crystal, system, theory, remark, result
Al-terminated (001) surface of θ-CuAl₂ with one first-layer Al atom replaced by Rh, Rh displaced from the lattice site after relaxation, rev-vdW-DF2, -, signed vertical distance of Rh above the clean slab's top atoms -0.45 angstrom; deviation of the rhodium atom from the regular lattice position 1.00 angstrom; shortest Rh–Al distance 2.41 angstrom; shortest Rh–Cu distance 2.73 angstrom; Rh Bader charge -2.07 e; largest host-lattice atomic displacement u_max 0.65 angstrom
Rh substituting for one Sc atom at a depth of 0.2 Å in Al/Sc-terminated Al₃Sc(111), -, rev-vdW-DF2, -, signed vertical distance of Rh above the clean slab's top atoms -0.66 angstrom; deviation of the rhodium atom from the regular lattice position 0.45 angstrom; shortest Rh–Al distance 2.47 angstrom; Rh Bader charge -2.15 e; largest host-lattice atomic displacement u_max 0.10 angstrom
Rh in place of one Al atom in the top plane of the Al/Ni-terminated NiAl(110) surface, -, rev-vdW-DF2, -, signed vertical distance of Rh above the clean slab's top atoms -0.09 angstrom; deviation of the rhodium atom from the regular lattice position 0.09 angstrom; shortest Rh–Ni distance 2.56 angstrom; shortest Rh–Al distance 2.71 angstrom; Rh Bader charge -0.71 e; largest host-lattice atomic displacement u_max 0.17 angstrom
substitutional Rh on one Si site 4.4 Å below the Si-terminated C54-TiSi₂(111) surface, c > b > a cell setting, rev-vdW-DF2, the clean surface is partly reconstructed, signed vertical distance of Rh above the clean slab's top atoms -3.99 angstrom; deviation of the rhodium atom from the regular lattice position 0.49 angstrom; shortest Rh–Si distance 2.40 angstrom; shortest Rh–Ti distance 2.58 angstrom; Rh Bader charge -1.12 e; largest host-lattice atomic displacement u_max 0.29 angstrom